Computed values

With r²SCAN, we obtain for MnFeB in #2 an unscreened plasma frequency of 2.28 eV, a root-mean-square Fermi velocity of 2.21 ×10⁵ m/s, a ρλ of 22.1 ×10⁻¹⁶ Ω m², a lowest free-carrier plasma energy of 1.88 eV, a maximum plasma energy ħω_p of 2.51 eV and a resistivity scaling figure of merit ρλ for the best axis of 18.8 ×10⁻¹⁶ Ω m².

Calculations on Ba₄Pd₂Al₃ in #12 with r²SCAN yield an unscreened plasma frequency of 2.46 eV, a root-mean-square Fermi velocity of 3.44 ×10⁵ m/s, a ρλ of 32.3 ×10⁻¹⁶ Ω m², a lowest free-carrier plasma energy of 1.37 eV, a maximum plasma energy ħω_p of 3.71 eV and a resistivity scaling figure of merit ρλ for the best axis of 16.2 ×10⁻¹⁶ Ω m².

With r²SCAN, we obtain for LaMg₃Al₂ in #71 an unscreened plasma frequency of 2.40 eV, a root-mean-square Fermi velocity of 4.79 ×10⁵ m/s, a ρλ of 43.7 ×10⁻¹⁶ Ω m², a lowest free-carrier plasma energy of 2.32 eV, a maximum plasma energy ħω_p of 2.47 eV and a resistivity scaling figure of merit ρλ for the best axis of 41.3 ×10⁻¹⁶ Ω m².

With r²SCAN, we obtain for CaMg₂Ag₃ in #123 an unscreened plasma frequency of 6.52 eV, a root-mean-square Fermi velocity of 9.22 ×10⁵ m/s, a ρλ of 11.5 ×10⁻¹⁶ Ω m², a lowest free-carrier plasma energy of 5.55 eV, a maximum plasma energy ħω_p of 6.95 eV and a resistivity scaling figure of merit ρλ for the best axis of 10.7 ×10⁻¹⁶ Ω m².

With r²SCAN, we obtain for CaFe₁₂B₆ in #166 an unscreened plasma frequency of 3.21 eV, a root-mean-square Fermi velocity of 2.84 ×10⁵ m/s, a ρλ of 16.4 ×10⁻¹⁶ Ω m², a lowest free-carrier plasma energy of 3.07 eV, a maximum plasma energy ħω_p of 3.28 eV and a resistivity scaling figure of merit ρλ for the best axis of 15.8 ×10⁻¹⁶ Ω m².

With r²SCAN, we obtain for TaFeNi in #74 an unscreened plasma frequency of 2.55 eV, a root-mean-square Fermi velocity of 1.65 ×10⁵ m/s, a ρλ of 13.8 ×10⁻¹⁶ Ω m², a lowest free-carrier plasma energy of 2.32 eV, a maximum plasma energy ħω_p of 2.83 eV and a resistivity scaling figure of merit ρλ for the best axis of 11.5 ×10⁻¹⁶ Ω m².

With r²SCAN, we obtain for Y2RuIrGa4 in Amm2 an unscreened plasma frequency of 4.13 eV, a root-mean-square Fermi velocity of 4.04 ×10⁵ m/s, a ρλ of 13.0 ×10⁻¹⁶ Ω m², a lowest free-carrier plasma energy of 3.40 eV, a maximum plasma energy ħω_p of 5.00 eV and a resistivity scaling figure of merit ρλ for the best axis of 9.44 ×10⁻¹⁶ Ω m².

With r²SCAN, we obtain for Rb₃Li₂GaF₉ in #164 an unscreened plasma frequency of 0.76 eV, a root-mean-square Fermi velocity of 1.09 ×10⁵ m/s, a ρλ of 108 ×10⁻¹⁶ Ω m², a lowest free-carrier plasma energy of 0.03 eV, a maximum plasma energy ħω_p of 0.93 eV and a resistivity scaling figure of merit ρλ for the best axis of 72.4 ×10⁻¹⁶ Ω m².

With r²SCAN, we obtain for LaMg₂Zn₂In₂ in #166 an unscreened plasma frequency of 3.90 eV, a root-mean-square Fermi velocity of 7.62 ×10⁵ m/s, a ρλ of 25.1 ×10⁻¹⁶ Ω m², a lowest free-carrier plasma energy of 2.89 eV, a maximum plasma energy ħω_p of 4.32 eV and a resistivity scaling figure of merit ρλ for the best axis of 21.0 ×10⁻¹⁶ Ω m².

With r²SCAN, we obtain for Sr₂MgCu₄Ga₃ in #115 an unscreened plasma frequency of 4.78 eV, a root-mean-square Fermi velocity of 5.56 ×10⁵ m/s, a ρλ of 12.8 ×10⁻¹⁶ Ω m², a lowest free-carrier plasma energy of 3.77 eV, a maximum plasma energy ħω_p of 5.21 eV and a resistivity scaling figure of merit ρλ for the best axis of 10.6 ×10⁻¹⁶ Ω m².

Calculations on CaLa3Mg4 in Pmmm with r²SCAN yield an unscreened plasma frequency of 2.36 eV, a root-mean-square Fermi velocity of 2.77 ×10⁵ m/s, a ρλ of 26.2 ×10⁻¹⁶ Ω m², a lowest free-carrier plasma energy of 1.95 eV, a maximum plasma energy ħω_p of 2.66 eV and a resistivity scaling figure of merit ρλ for the best axis of 23.1 ×10⁻¹⁶ Ω m².

Calculations on LaRu₂Ga₃ in #63 with r²SCAN yield an unscreened plasma frequency of 3.39 eV, a root-mean-square Fermi velocity of 3.93 ×10⁵ m/s, a ρλ of 18.0 ×10⁻¹⁶ Ω m², a lowest free-carrier plasma energy of 2.99 eV, a maximum plasma energy ħω_p of 3.92 eV and a resistivity scaling figure of merit ρλ for the best axis of 13.4 ×10⁻¹⁶ Ω m².

Calculations on HfTi₅Pd₆ in #65 with r²SCAN yield an unscreened plasma frequency of 4.75 eV, a root-mean-square Fermi velocity of 4.15 ×10⁵ m/s, a ρλ of 9.61 ×10⁻¹⁶ Ω m², a lowest free-carrier plasma energy of 4.23 eV, a maximum plasma energy ħω_p of 5.51 eV and a resistivity scaling figure of merit ρλ for the best axis of 7.49 ×10⁻¹⁶ Ω m².

With r²SCAN, we obtain for FeNi₃B₂ in #42 an unscreened plasma frequency of 4.14 eV, a root-mean-square Fermi velocity of 3.08 ×10⁵ m/s, a ρλ of 10.8 ×10⁻¹⁶ Ω m², a lowest free-carrier plasma energy of 3.93 eV, a maximum plasma energy ħω_p of 4.46 eV and a resistivity scaling figure of merit ρλ for the best axis of 8.92 ×10⁻¹⁶ Ω m².

With r²SCAN, we obtain for V₃NiIr₂ in #65 an unscreened plasma frequency of 4.98 eV, a root-mean-square Fermi velocity of 3.80 ×10⁵ m/s, a ρλ of 8.40 ×10⁻¹⁶ Ω m², a lowest free-carrier plasma energy of 3.82 eV, a maximum plasma energy ħω_p of 5.81 eV and a resistivity scaling figure of merit ρλ for the best axis of 6.67 ×10⁻¹⁶ Ω m².

Calculations on Pt₄B in #141 with r²SCAN yield an unscreened plasma frequency of 5.59 eV, a root-mean-square Fermi velocity of 6.24 ×10⁵ m/s, a ρλ of 10.8 ×10⁻¹⁶ Ω m², a lowest free-carrier plasma energy of 5.29 eV, a maximum plasma energy ħω_p of 6.15 eV and a resistivity scaling figure of merit ρλ for the best axis of 8.93 ×10⁻¹⁶ Ω m².

Calculations on HfRu3Ga2 in P-3m1 with r²SCAN yield an unscreened plasma frequency of 4.34 eV, a root-mean-square Fermi velocity of 4.15 ×10⁵ m/s, a ρλ of 12.2 ×10⁻¹⁶ Ω m², a lowest free-carrier plasma energy of 3.78 eV, a maximum plasma energy ħω_p of 4.60 eV and a resistivity scaling figure of merit ρλ for the best axis of 11.2 ×10⁻¹⁶ Ω m².

Calculations on Ag₆AuIn in #187 with r²SCAN yield an unscreened plasma frequency of 6.77 eV, a root-mean-square Fermi velocity of 11.2 ×10⁵ m/s, a ρλ of 12.8 ×10⁻¹⁶ Ω m², a lowest free-carrier plasma energy of 6.27 eV, a maximum plasma energy ħω_p of 7.66 eV and a resistivity scaling figure of merit ρλ for the best axis of 10.1 ×10⁻¹⁶ Ω m².

With r²SCAN, we obtain for YSc₂Ir₃ in #123 an unscreened plasma frequency of 5.13 eV, a root-mean-square Fermi velocity of 8.08 ×10⁵ m/s, a ρλ of 16.3 ×10⁻¹⁶ Ω m², a lowest free-carrier plasma energy of 4.41 eV, a maximum plasma energy ħω_p of 6.34 eV and a resistivity scaling figure of merit ρλ for the best axis of 9.82 ×10⁻¹⁶ Ω m².

With r²SCAN, we obtain for Zr₂Co₃Si₄ in #64 an unscreened plasma frequency of 2.90 eV, a root-mean-square Fermi velocity of 3.11 ×10⁵ m/s, a ρλ of 20.9 ×10⁻¹⁶ Ω m², a lowest free-carrier plasma energy of 2.31 eV, a maximum plasma energy ħω_p of 3.76 eV and a resistivity scaling figure of merit ρλ for the best axis of 13.9 ×10⁻¹⁶ Ω m².

With r²SCAN, we obtain for Ba₂ZnPtO₆ in #225 an unscreened plasma frequency of 1.21 eV, a root-mean-square Fermi velocity of 1.67 ×10⁵ m/s, a ρλ of 62.4 ×10⁻¹⁶ Ω m² and a current spin polarisation P of -100 %.

With r²SCAN, we obtain for La₃Cu₂Ge₃ in #63 an unscreened plasma frequency of 1.99 eV, a root-mean-square Fermi velocity of 2.07 ×10⁵ m/s, a ρλ of 28.2 ×10⁻¹⁶ Ω m², a lowest free-carrier plasma energy of 1.39 eV, a maximum plasma energy ħω_p of 2.50 eV and a resistivity scaling figure of merit ρλ for the best axis of 18.7 ×10⁻¹⁶ Ω m².

With r²SCAN, we obtain for Ti₂NiSb in #11 an unscreened plasma frequency of 2.46 eV, a root-mean-square Fermi velocity of 2.23 ×10⁵ m/s, a ρλ of 19.9 ×10⁻¹⁶ Ω m², a lowest free-carrier plasma energy of 1.89 eV, a maximum plasma energy ħω_p of 3.15 eV and a resistivity scaling figure of merit ρλ for the best axis of 12.6 ×10⁻¹⁶ Ω m².

With r²SCAN, we obtain for BaSi in #63 an unscreened plasma frequency of 1.81 eV, a root-mean-square Fermi velocity of 3.24 ×10⁵ m/s, a ρλ of 52.6 ×10⁻¹⁶ Ω m², a lowest free-carrier plasma energy of 1.35 eV, a maximum plasma energy ħω_p of 2.12 eV and a resistivity scaling figure of merit ρλ for the best axis of 37.8 ×10⁻¹⁶ Ω m².